a free-standing (100) film of 6 cation layers cut from polar orthorhombic (Pca21) ZrO2, polar axis c, 1×2 cell, bare, doped with 1 Ce for Zr per 51 Å² cell, dopants in the middle layers by r²SCAN+rVV10 (remark: not checked against measurements; the doped film is only metastable) → mean effective coordination number of Ce 6.7, mean bond length of Ce 2.265 Å, mean Bader charge of Ce 2.40 e, mean change in the bond vectors far from the dopants 0.02 Å